crystal; space group; case; functional; WF [eV]
ZnIr3(100) surface; I4/mmm; 7.6 Å thick layer; hybrid DFT (HSE06); 5.2